| crystal | system | functional | computed Eg [eV] | measured |
|---|---|---|---|---|
| fluorite cadmium fluoride | (110) face, 21.0 Å film | PBE0@PBE | 5.8 | bulk CdF2 (Fm-3m): band gap = 8.0 eV (approximate value) |